PBEsol on HSE06 geometries run on c-In2O3, F_O-N_O, charge +1, spin 1/2, about C1 symmetry, nucleus: In with 5 O at 2.13 to 2.26 Å and 1 N at 2.20 Å, 2.2 Å from the atom with the most spin (remark: the isotropic part lacks core polarization) finished: A_iso(¹¹⁵In) = -152 MHz, ¹¹⁵In anisotropic HF coupling A_aniso (A∥ = A_iso + 2A_aniso) = -2.55 MHz
DD-PBE0 on HSE06 geometries run on InGaZnO4 (P2/m), N on O's site next to a vacancy of O, Ga and Zn ordered in rows, charge 0, spin 1/2, on the O site with 2 Ga and 2 Zn at a mean 1.99 Å and the O site with 2 Ga and 2 Zn at a mean 2.03 Å, about C1 symmetry, nucleus: In with 6 O at 2.16 to 2.24 Å, 4.85 Å from the atom with the most spin (remark: this charge is never the stable one; the isotropic part lacks core polarization) finished: A_iso(¹¹⁵In) = 40.6 MHz, ¹¹⁵In anisotropic HF coupling A_aniso (A∥ = A_iso + 2A_aniso) = 0.51 MHz